{"compound": "ZnTe", "space_group": "P6422", "expt.": "ZnTe (cubic, F-43m): band gap 2.26 eV (300 K)", "method": "DFT-PBEsol", "calculated energy gap [eV]": 0.45}
{"compound": "Ca3Zn2CdS3Se3", "space_group": "Cm", "method": "hybrid DFT (HSE06)", "calculated density [g/cc]": 3.636, "mean nearest-neighbour distance [Å]": 2.517, "unit-cell parameter a [Å]": 14.68, "unit-cell edge length b [Å]": 4.319, "cell length c [Å]": 10.08, "interaxial angle β in the conventional cell [°]": 95.45}
{"compound": "NaBrF2", "space_group": "R-3m", "system": "-2.4% equibiaxial strain in (0001)", "method": "hybrid DFT (HSE06)", "strain perpendicular to the (0001) plane [%]": 1.313}
{"compound": "HfRh5", "space_group": "Cmmm", "system": "pressurized to 8 GPa", "method": "PET-OMAD-S (machine-learned potential)", "V/N [Å^3/atom]": 13.9}
{"compound": "ZrIr2Co", "space_group": "P4/mmm", "system": "-3.6% biaxial strain in (100), no Poisson relaxation", "method": "hybrid DFT (HSE06)", "calculated energy gap [eV]": 0.00}
{"compound": "Y5Ti3N8", "space_group": "R-3m", "method": "hybrid DFT (HSE06)", "ΔEf [eV atom⁻¹]": -1.69}
{"compound": "NaSnBi", "space_group": "P63mc", "method": "DFT (r2SCAN)", "remark": "doubtful: two programs disagree under PBEsol", "cell length c [Å]": 11.67}
{"compound": "SrGaTaSe5", "space_group": "C2/c", "method": "MACE-MPA-0 (machine-learned potential)", "frequency of the lowest Γ-point optical mode (negative values denote imaginary frequencies) [cm-1]": -34.88}